DFT results

When the 3C-SiC (110) surface (F-43m) (7.8 Å slab, dangling bonds saturated with H) is calculated with LDA (remark: doubtful: it includes the strain energy of another functional's geometry), the excess energy per unit surface area vs. the bulk and free H2 molecules is -0.189 J/m^2.
When the (010) surface of Sn2Ge4Se3Te3 (Cm) (18.8 Å film) is calculated with HSE06@PBE, the valence band maximum below the vacuum level is 4.56 eV.
We ran rev-vdW-DF2 on a neutral S-site vacancy (V_S) (next to 3 Ti) in MoTiS2Se2 (P3m1) (24 atoms/cell) and found that its average DOS within approximately ±0.4 eV of the Fermi level is 0.278 states/eV per atom.
We ran PET-OMat-S (machine-learned potential) on SnTi2N3Br (P4/mmm) and found that its cell volume per atom is 13.4 A^3/atom.
We ran r2SCAN+D3(BJ) on MoTiS4 (P-6m2) and found that its cell parameter a is 3.244 Å and its lattice parameter c is 12.16 Å.
When a neutral H interstitial in Ta3Ti (Fm-3m) (32-atom cell) is calculated with r²SCAN (remark: doubtful: the result may have an error that comes from the set-up or the analysis), the average DOS within approximately ±0.4 eV of the Fermi level is 1.425 states/eV per atom.
When C substituting for Sn (site 1 of 4) in SnSi2 (Cm) (12.5% C) is calculated with r²SCAN, the cell parameter a is 17.44 Å, the lattice constant b is 4.027 Å, the lattice parameter c is 8.077 Å, the mean distance between the dopant and its 4 nearest neighbours is 2.133 Å and the volume change per atom is -6.761 %.
We ran GGA-PBEsol on a neutral Sb-site vacancy (V_Sb) (site 7 of 7) in Zr4GeSb7 (Pm) (24 atoms/cell) and found that its average DOS within approximately ±0.4 eV of the Fermi level is 0.391 states/eV per atom.
When the RhSi (010) surface (P21/c) (t_film = 6.9 Å) is calculated with PET-OMAD-S (machine-learned potential), the γ_surf is 1.90 J/m^2.
We ran GGA-PBE on the B2 WTa (110) surface (t_film = 11.5 Å) and found that its mean NN distance is 2.768 Å, its slab thickness between the outermost nuclei is 9.091 Å and its minimum interatomic distance is 2.753 Å.
When Ga3ScO6 (R3) is calculated with MACE-MPA-0 (machine-learned potential), the polycrystalline shear modulus in the Voigt-Reuss-Hill approximation is 74.68 GPa, the VRH Young's modulus is 197.0 GPa, the Γ-point frequency of the computational cell's topmost phonon branch is 636.6 1/cm, the ΔH_mix relative to Sc2O3 (R-3c) and Ga2O3 (R-3c) is 25.08 meV/atom, the Poisson's ratio (Voigt–Reuss–Hill average) is 0.319 and the longitudinal sound speed in the polycrystalline material is 7.113 km/s.
We ran LDA on the zinc blende BiGa (110) surface (t_film = 11.2 Å) and found that its vacuum work function is 4.07 eV.
When the HfGeO4 (001) surface (P2/c) (t_film = 9.9 Å) is calculated with GGA-PBEsol, the mean NN distance is 1.918 Å, the slab thickness between the outermost nuclei is 8.257 Å and the minimum interatomic distance is 1.864 Å.
When the AlGa2P2As (11-20) surface (P3m1) (t_film = 3.9 Å) is calculated with PBE0@PBE, the calculated band gap is 3.29 eV.
We ran GGA-PBEsol on ordered TaAs0.25P0.75 (C2) and found that its formation energy from the elements is -0.91 eV atom⁻¹.
When the ordered Si0.5Ge0.5 (0001) surface (P-6m2) (12.9 Å slab, dangling bonds saturated with H) is calculated with SCAN, the excess energy per unit surface area vs. the bulk and free H2 molecules is 0.308 J/m^2.
When Ni on the Ag site (Ni_Ag) (site 1 of 2) in Ag3Li (I4/mmm) (x_Ni = 16.7%) is calculated with GGA-PBEsol, the cell parameter a is 3.886 Å, the lattice parameter c is 7.960 Å, the mean distance between the dopant and its 12 nearest neighbours is 2.756 Å and the volume change per atom is -5.969 %.
We ran GGA-PBEsol on the cubic BN (110) surface (t_film = 5.1 Å) and found that its valence band maximum below the vacuum level is 6.52 eV.
We ran LDA on the NiCoFe2 (110) surface (P4/mmm) (t_film = 6.1 Å) and found that its vacuum work function is 5.17 eV.
When a sheet of VAlSe2S2 (Pm) (1-layer) is calculated with LDA (remark: doubtful), the average DOS within approximately ±0.2 eV of the Fermi level is 0.411 states/eV per atom and the spin polarization near EF is 32.74 %.
When InAlPBi (Cm) is calculated with GGA-PBE, the bulk modulus is 46 GPa.
When AlZnScO4 (R3m) is calculated with MACE-MPA-0 (machine-learned potential) (remark: without LO-TO splitting), the ω_max(Γ) is 726 1/cm.
We ran MACE-MPA-0 (machine-learned potential) on a neutral Cu-site vacancy (V_Cu) (4-fold site) in Cu2O (R-3m) (oxygen-rich, 24 atoms/cell) and found that its formation enthalpy is -0.88 eV.
When PbSiSn2 (Cm) is calculated with vdW-DF-C09, the cell volume per atom is 32.9 A^3/atom.
When the MoWTa (110) surface (I4mm) (t_film = 11.2 Å) is calculated with GGA-PBE, the vacuum work function is 4.60 eV.
We ran GGA-PBEsol on Ga on the Ge site (Ga_Ge) in ordered Ge0.25Si0.75 (C2/m) (1 out of 8) and found that its cell parameter a is 12.90 Å, its lattice constant b is 3.882 Å, its lattice parameter c is 6.741 Å and its volume change per atom is 0.121 %.
When the (100) surface of BaYAs (I4/mmm) (6.7 Å film) is calculated with GGA-PBE, the average DOS within approximately ±0.2 eV of the Fermi level is 1.117 states/eV per atom.
When O on the C site (O_C) in ZrHf5CN5 (P1) (1 out of 4) is calculated with r²SCAN, the average DOS within approximately ±0.4 eV of the Fermi level is 0.281 states/eV per atom.
When NbTiO4 (I-4m2) is calculated with GGA-PBE, the cell volume per atom is 12.6 A^3/atom.
We ran GGA-PBEsol on a (100) film of Pd2ThSi2 (thickness ≈ 10 Å, Fe substituted for the outermost Pd) and found that its vacuum work function is 4.30 eV.
We ran r²SCAN on a (110) film of AlSb (about 9 Å thick, with P for the outermost Sb) and found that its mean NN distance is 2.446 Å, its out-of-plane distance between the outermost atoms is 6.167 Å and its shortest interatomic distance between a substituted site and the remainder of the film is 2.344 Å.
We ran LDA on the (101) surface of BaCr2As2 (I4/mmm) (3.8 Å film) (remark: not the ground state; doubtful) and found that its vacuum work function is 3.88 eV.